DFT results

1. reactant-complex minimum on the gas-phase potential energy surface for the protolysis NbBr₅ + (CH₃)₃CNH₂ → Nb((CH₃)₃CNH)Br₄ + HBr, multiplicity = 1: ωB97X-D3(BJ) H-Br distance (bond that the reaction forms) 2.84 Å, H-Br Mayer bond order (bond that the reaction forms) 0.00
2. reactant complex of the gas-phase protolysis MoO₂Br₂ + CH₃C(O)OH → MoO₂(CH₃C(O)O)Br + HBr, multiplicity = 1: ωB97X-D3(BJ) H-Br distance (bond that the reaction forms) 2.34 Å, H-Br Mayer bond order (bond that the reaction forms) 0.10
3. gas-phase protonolysis TS for BBr(OCH₃)₂ + CH₃OH → B(OCH₃)₃ + HBr, on the S = 0 spin surface: ωB97X-D3(BJ) H-Br distance (forming bond) 2.05 Å, H-Br Mayer bond order (forming bond) 0.25
4. gas-phase protonolysis TS for SiH₃Br + H₂ → SiH₄ + HBr, on the S = 0 spin surface: ωB97X-D3(BJ) H-Br distance (forming bond) 1.90 Å, H-Br Mayer bond order (forming bond) 0.25